Calculated properties

- 1T'-TaTe$_2$ [#12], As$_{Te}$ defect (site 2 of 3), 1-in-18 replacement: SOGGA (remark: doubtful: the cells may differ in a second way, such as a distortion that only some of them made, so their differences needn't come from the stated change) N(E) within ~0.4 eV of E$_F$ 0.399 states/eV per atom
- SnTeS4, Bi substituting for Sn in a sheet, 1 in 12: r2SCAN max. atomic spin moment m$_s$ 0.053 μ_B
- Al$_2$BaSe$_2$Te$_2$ [#66], v$_{Al}^{0}$ defect, calculated in a cell of 28 atoms: PBE0 theoretical energy of the lowest unoccupied state relative to the highest occupied state 1.558 eV, M$_{tot}$ per cell 1 μ_B, max. atomic spin moment m$_s$ 0.293 μ_B
- CoFe$_2$Ni$_3$(10-10) slab [#164], 4.3 Å thick film: EAM (force field) surface energy 1.92 J/m²
- CuIrMo$_6$ [#200], Li$_{Cu}$ defect, 1-in-4 replacement: HSE06 energy of substitution 0.47 eV
- ordered K$_{0.5}$Li$_{0.5}$CuCl$_2$(001) slab [#23], 12.0 Å thick film: r2SCAN conduction band minimum below the vacuum level 2.67 eV
- antiperovskite Co$_3$CuN, B$_{N}$ defect, 1-in-8 replacement: PBEsol energy of substitution 1.09 eV
- Al$_4$ScTa [#216], v$_{Sc}^{0}$ defect, relative to the pure elements, supercell of 24 atoms: r2SCAN defect formation enthalpy ΔH$_f$ 3.74 eV
- Cs$_2$MnO$_4$Rb [#44]: r²SCAN+rVV10 max. atomic spin moment m$_s$ 1.540 μ_B
- CaInPd [#157], Li$_{Pd}$ defect (next to 3 Ca and 6 In), 1-in-9 replacement: optB88-vdW N(E) within ~0.4 eV of E$_F$ 0.505 states/eV per atom
- InNSc$_2$, (10-10)-oriented slab, film thickness ~14 Å, plane indexed on the ordered lattice, Al replacing the outermost In atoms: HISS N(E) within ~0.2 eV of E$_F$ 0.470 states/eV per atom
- Y2Sb [P4/nmm], (100) surface, 6.6 Å film: r²SCAN+SOC (remark: doubtful: it includes the strain energy of another functional's geometry) surface energy 1.02 J/m²
- GaInSe$_3$TeZn [#1]: r2SCAN lattice parameter a 5.867 Å, b 5.876 Å, c lattice constant 6.905 Å
- Al$_2$Nb$_2$Ti [#127], Hf$_{Ti}$ defect, 1-in-6 replacement: HSE06 energy of substitution -0.19 eV
- AlAsIn$_3$N$_3$ [#156], Sn$_{As}$ defect, 1-in-4 replacement: PBEsol N(E) within ~0.4 eV of E$_F$ 0.113 states/eV per atom
- Sc2V2O7 [C2/m], Mn substituting for Sc, 1 in 6: PBEsol energy of substitution 4.89 eV
- ordered Cd$_{0.8}$Zn$_{0.2}$S$_{0.2}$Se$_{0.8}$ [#160]: r2SCAN lattice parameter a 4.225 Å, c lattice constant 52.15 Å
- S$_6$SnTiV [#146], two-dimensional (2D) nanosheet, 1 ML: r²SCAN+D3(BJ) (remark: doubtful) WF 5.90 eV
- ordered Hg$_{0.5}$Zn$_{0.5}$S$_{0.5}$Se$_{0.5}$(110) slab [#17], 16.3 Å thick film: HISS theoretical minimum direct energy gap 2.112 eV
- ordered Mg$_{0.25}$Cd$_{0.75}$Se$_{0.75}$Te$_{0.25}$(11-20) slab [#156], 6.5 Å thick film: HSE06 theoretical minimum direct energy gap 2.616 eV
- Mg2Cd3S3Se2 [Cm], N substituting for S (next to 1 Cd and 3 Mg), 1 in 9: r²SCAN+D4 (remark: doubtful: the moment doesn't fit the electron count, so bands are partly filled on this k-mesh) M$_{tot}$ per cell 0.501 μ_B, max. atomic spin moment m$_s$ 0.129 μ_B
- Cl$_3$CsK$_2$(010) slab [#71], 13.1 Å thick film: HSE06 theoretical minimum direct energy gap 5.989 eV
- Ca$_2$Ga$_4$SiZn$_3$ [#21], Li$_{Ga}$ defect (site 2 of 3), 1-in-12 replacement: r²SCAN+SOC (remark: doubtful: it includes the strain energy of another functional's geometry) energy of substitution 0.22 eV
- GaBi3 [Pm-3m]: r2SCAN N(E) within ~0.4 eV of E$_F$ 0.509 states/eV per atom